RPBE gives cubic MgPd2Pb(110) surface (Fm-3m) an adsorption energy of O by RPBE of 0.47 eV, an adsorption energy of CO by RPBE of -0.79 eV and an adsorption energy of O less that of CO by RPBE of 1.25 eV.
RPBE predicts that zinc-blende ZnO(110) surface has an adsorption energy of O by RPBE of 3.55 eV.
RPBE gives the (001) surface of Sr3Pd2As2 (Immm) an adsorption energy of O by RPBE of -0.61 eV.
RPBE predicts that the (100) surface of Ti5SiSb2 (I4/mcm) has an adsorption energy of O by RPBE of -2.77 eV.
RPBE predicts that the (121) surface of Pd4Hg (I4/m) has an adsorption energy of O by RPBE of 1.52 eV, an adsorption energy of OH by RPBE of 0.82 eV and an adsorption energy of O less that of OH by RPBE of 0.70 eV.
RPBE gives tetragonal PdCuZn2(110) surface (P4/mmm) an adsorption energy of O by RPBE of 0.55 eV, an adsorption energy of CO by RPBE of -0.73 eV and an adsorption energy of O less that of CO by RPBE of 1.27 eV.
RPBE gives trigonal PdPtCu(0001) surface (P-3m1) an adsorption energy of O by RPBE of 1.60 eV, an adsorption energy of OH by RPBE of 1.08 eV and an adsorption energy of O less that of OH by RPBE of 0.52 eV.
RPBE gives the (201) surface of Pd2CuAg4Au2 (C2/m) an adsorption energy of O by RPBE of 1.65 eV, an adsorption energy of OOH by RPBE of 3.94 eV and an adsorption energy of O less that of OOH by RPBE of -2.29 eV.